DFT results

At the HSE06 level, a pair made of the hydrogen interstitial and the hydrogen interstitial in α-aluminium oxide (R3̄c) (q = -1, S = 1/2, approximately C1 symmetry) (remark: this charge is never the stable one) shows a net unpaired spin on all aluminum atoms combined of 0.01 electrons, a net unpaired spin on all hydrogen atoms combined of 0.66 electrons and a net unpaired spin on all oxygen atoms combined of 0.33 electrons.